At the transition-state theory on optB88-vdW//r2SCAN+rVV10 level, tetrakis(dimethylamido)zirconium adsorbed on O-covered TiN(111) (1 ML O in the sites the next N layer would occupy), 1/3 of the O carrying H (10 Pa gas pressure, 0.93 nm² cell) (remark: not checked against measurements; a lower, reacted state exists) shows a base-10 logarithm of the equilibrium fractional coverage of the intact adsorbate at 250 °C, without reactions of -7.6. According to transition-state theory on r2SCAN+rVV10, tetrakis(dimethylamido)hafnium adsorbed on a full inhibitor layer of methanesulfonic acid (bound by MeSO3H → CH3SO3* + ½ H2; 6.1 per nm²), less one molecule per cell, on bare W(110) (1.48 nm² cell, gas at 10 Pa) (remark: not checked against measurements; its electronic state is in doubt; with estimated vibrations) has a base-10 logarithm of the equilibrium fractional coverage of the intact adsorbate at 250 °C, without reactions of -8.3. According to transition-state theory on optB88-vdW//r2SCAN+rVV10, (cyclopentadienyl)tris(dimethylamido)hafnium adsorbed on a full inhibitor layer of (dimethylamino)trimethylsilane (bound by SiMe3(NMe2) + H* → SiC3H9* + C2H7N; 2.8 per nm²) on amorphous SiO2 with 4.1 OH per 100 Å² of surface (10 Pa gas pressure, 1.45 nm² cell) (remark: not checked against measurements; one patch of a glass that a learned potential made; the slab has a lower form; with estimated vibrations) has a base-10 logarithm of the equilibrium fractional coverage of the intact adsorbate at 250 °C, without reactions of -7.2. According to transition-state theory on rev-vdW-DF2//r2SCAN+rVV10, tetrakis(tert-butoxo)hafnium adsorbed on β-Si3N4(0001) with 6.0 OH and 6.0 NH per nm² (1.50 nm² cell, gas at 10 Pa) (remark: not checked against measurements; the slab has a lower form) has a base-10 logarithm of the equilibrium fractional coverage of the intact adsorbate at 250 °C, without reactions of -10.1.